With PBE+D3(BJ), we obtain for an ultrathin sheet of copper tin oxide CuSnO2 (P4mm) (3-layer) a mean nearest-neighbour distance of 2.028 Å, a separation of the outermost nuclei along the surface normal of 10.02 Å and a mean interlayer distance of 4.237 Å.
Calculations on the (001) face of tantalum niobium silicide Ta2NbSi6 (C222) (19.8 Å thick) with DFT-PBE yield a mean nearest-neighbour distance of 2.591 Å, a film thickness (nucleus to nucleus) of 17.80 Å and a shortest interatomic distance d_min of 2.541 Å.
With DFT (LDA), we obtain for the (11-20) face of strontium calcium fluoride Sr2CaF6 (P-3m1) (7.9 Å thick) a mean nearest-neighbour distance of 2.312 Å, a film thickness (nucleus to nucleus) of 5.992 Å and a shortest interatomic distance d_min of 2.206 Å.
With DFT-PBE, we obtain for the (100) face of strontium molybdenum ruthenium oxide Sr2MoRuO6 (I4/m) (8.4 Å thick) a mean nearest-neighbour distance of 2.024 Å, a film thickness (nucleus to nucleus) of 7.946 Å and a shortest interatomic distance d_min of 1.800 Å.
With DFT (r2SCAN), we obtain for the (110) face of fluorite-type SrCl2 (Fm-3m) (12.2 Å thick) a mean nearest-neighbour distance of 2.963 Å, a film thickness (nucleus to nucleus) of 10.02 Å and a shortest interatomic distance d_min of 2.879 Å.
With DFT-PBE, we obtain for the (010) face of intermetallic CoAgCu (P21/m) (4.0 Å thick) a mean nearest-neighbour distance of 2.457 Å, a film thickness (nucleus to nucleus) of 2.955 Å and a shortest interatomic distance d_min of 2.156 Å.
Calculations on the (110) face of zinc-blende NbN (13.5 Å thick) with DFT-PBE yield a mean nearest-neighbour distance of 2.013 Å, a film thickness (nucleus to nucleus) of 12.01 Å and a shortest interatomic distance d_min of 1.942 Å.
Calculations on the (001) surface of MnFe2 (Fmmm) (11.9 Å film) with DFT-PBEsol yield a mean nearest-neighbour distance of 2.384 Å, a film thickness (nucleus to nucleus) of 9.819 Å and a shortest interatomic distance d_min of 2.380 Å.
Calculations on the (100) face of iridium oxide IrO2 (P42/mnm) (6.8 Å thick) with DFT-PBE yield a mean nearest-neighbour distance of 1.963 Å, a film thickness (nucleus to nucleus) of 6.554 Å and a shortest interatomic distance d_min of 1.959 Å.
Calculations on the (010) surface of Ga (Cmce) (11.7 Å film) with DFT-PBE yield a mean nearest-neighbour distance of 2.649 Å, a film thickness (nucleus to nucleus) of 9.655 Å and a shortest interatomic distance d_min of 2.599 Å.
With DFT-PBE, we obtain for the (11-20) surface of Y2C electride (R-3m) (5.4 Å film) a mean nearest-neighbour distance of 2.311 Å, a film thickness (nucleus to nucleus) of 3.576 Å and a shortest interatomic distance d_min of 2.276 Å.
Calculations on the (110) face of zirconium tin sulfide ZrSnS4 (Imma) (5.1 Å thick) with DFT (LDA) yield a mean nearest-neighbour distance of 2.423 Å, a film thickness (nucleus to nucleus) of 3.052 Å and a shortest interatomic distance d_min of 2.399 Å.